DFT results

Ga1 Hf2 N1 in R3m, at 2.5 GPa; DFT-r2SCAN; DOS near E<sub>F</sub> (about ±0.2 eV): 0.316 states/eV per atom; average band velocity magnitude at E<sub>F</sub>: 5.647 10⁵ m/s; orientationally averaged unscreened plasma frequency: 4.427 eV; intraband plasma frequency ω<sub>p</sub> (E ∥ ab): 4.871 eV; Drude plasma energy ħω_p along the c axis: 3.370 eV; ⟨ρλ⟩ (orientational average): 15.73 10⁻¹⁶ Ω m²
Y4AsBiSb2 in Cmmm, -1.2% biaxial strain in the (001) plane; OFR2; DOS near E<sub>F</sub> (about ±0.2 eV): 0.134 states/eV per atom; strain energy per atom: 3.894 meV/atom; mean in-plane stress (negative in compression): -1.716 GPa
B1 W2 in I4/mcm, under biaxial strain of +1.5% in the (110) plane; WC; DOS near E<sub>F</sub> (about ±0.2 eV): 0.578 states/eV per atom
Au3Ag4 in Immm, +3.6% uniaxial strain along [010], other dimensions held; DFT (LDA); DOS near E<sub>F</sub> (about ±0.2 eV): 0.253 states/eV per atom
C1 Ge3 Hf3 Sn1 in P3m1, lattice parameters set to SnPb<sub>3</sub>CGe<sub>3</sub> values; WC; DOS near E<sub>F</sub> (about ±0.2 eV): 0.280 states/eV per atom
Pd2 Zn1 Zr1 in I4/mmm; HISS; DOS near E<sub>F</sub> (about ±0.2 eV): 0.299 states/eV per atom; average band velocity magnitude at E<sub>F</sub>: 2.910 10⁵ m/s
Ag3 Cu1 in Pm-3m, lattice parameters set to PdAg<sub>3</sub> values; PBEsol+SOC; DOS near E<sub>F</sub> (about ±0.2 eV): 0.272 states/eV per atom
Al1 Ce1 Ga1 Zn2 in Imm2; DFT-r2SCAN; DOS near E<sub>F</sub> (about ±0.2 eV): 0.345 states/eV per atom; degree of spin polarisation around E<sub>F</sub>: 28.50 %; G<sub>Hill</sub>: 56.07 GPa; Young's modulus (Voigt–Reuss–Hill average): 136.2 GPa; largest single-site spin moment (m<sub>max</sub>): 0.936 Bohr magnetons; Poisson's ratio ν<sub>H</sub> in the Hill approximation: 0.215